We ran vdW-DF-cx on iridium oxide [P4₂/mnm, #136] and found that its spin moment of Ir is 0.00 μB.
We ran r2SCAN+D4 on L21 Pd₂MnSn and found that its formation energy is -0.55 eV per atom.